- LaSr2Zn (space group P4mm): DFT (r2SCAN) permittivity at 633 nm (ε1) -7.5, permittivity at 633 nm (ε2) 12
- Al2Ba2Mg15 (space group R-3m): DFT (r2SCAN) permittivity at 633 nm (ε1) -24, permittivity at 633 nm (ε2) 22
- As3Cu4SbSr2 (space group P-4m2): DFT (r2SCAN) permittivity at 633 nm (ε1) 5.9, permittivity at 633 nm (ε2) 4.1
- InIrPtZr (space group I-4m2): DFT (r2SCAN) permittivity at 633 nm (ε1) 11, permittivity at 633 nm (ε2) 26